Calculated properties

Task: estimate the LDA result for Sr2SnTiO6 in P4/mmm, tetragonal.
Answer: calculated lowest direct bandgap 2.268 eV

Q: What does HSE06 give for SnGe6Si in P3m1, trigonal (-1.5% uniaxial deformation along [0001])?
A: The calculated bandgap is 0.00 eV.